Simulation summary

HSE06 predicts that Ta4NiAl (P4/mcc, No. 124) has an average DOS within approximately ±0.4 eV of the Fermi level of 0.497 states/eV per atom.